[optB88-vdW] C5GeSi4 (P3m1, trigonal): harmonic mean of the directional hole effective masses = 0.577 m₀
[mBJ] BCd2F2O3Rb (R32, rhombohedral): harmonic mean of the directional hole effective masses = 2.872 m₀
[PBEsol] O4TiZr (Cmmm, orthorhombic), on the lattice of HfZrO4: harmonic mean of the directional hole effective masses = 2.135 m₀
[TPSS] O4SiSn (Imm2, orthorhombic) (remark: doubtful): harmonic mean of the directional hole effective masses = 3.226 m₀
[GFN1-xTB (tight binding)] C5Si4Sn (I-4m2, tetragonal), +1.12% shear strain between [110] and [001]: harmonic mean of the directional hole effective masses = 0.791 m₀, strain energy per atom = 0.649 meV/atom, τ_shear = 1.589 GPa
[LDA] Ga2PBr (R3m): harmonic mean of the directional hole effective masses = 0.502 m₀, GH = 14.19 GPa, Young's modulus E in the Hill approximation = 36.83 GPa, C11 = 83.34 GPa, C12 = 27.57 GPa
[PW91] C6Si5Sn (P3m1, trigonal), at 3 GPa: harmonic mean of the directional hole effective masses = 0.621 m₀
[PBE] HfO9Pb3Sn2 (Cmmm, orthorhombic), on the lattice of Pb3HfTi2O9 (remark: doubtful): harmonic mean of the directional hole effective masses = 0.526 m₀
[LDA] Zn4SSeTe2 (P-42m): harmonic mean of the directional hole effective masses = 0.203 m₀
[RPBE] Cs2NbO6Ta (P4/mmm, tetragonal) (remark: doubtful): harmonic mean of the directional hole effective masses = 2.181 m₀
[PBEsol] Na2ZnBr4 (Pnma): harmonic mean of the directional hole effective masses = 1.064 m₀
[PBEsol] O5TaV (P21/m, monoclinic): harmonic mean of the directional hole effective masses = 2.517 m₀
[LDA] C2SiTi (P3m1, trigonal), +2.4% biaxial strain in the (0001) plane: harmonic mean of the directional hole effective masses = 0.366 m₀, strain energy per atom = 11.72 meV/atom, half-trace of the in-plane stress tensor (compression negative) = 6.943 GPa
[PBEsol] Na2O6SnW (R-3, rhombohedral): harmonic mean of the directional hole effective masses = 3.040 m₀, GH = 57.98 GPa, Young's modulus E in the Hill approximation = 153.2 GPa, C11 = 259.1 GPa, C12 = 88.35 GPa
[PBE+D3(BJ)] H4KN2Rb (Pm, monoclinic), +1.5% uniaxial strain along [100] (remark: doubtful): harmonic mean of the directional hole effective masses = 1.566 m₀
[PW91] InGaY2N4 (P-42m): harmonic mean of the directional hole effective masses = 1.719 m₀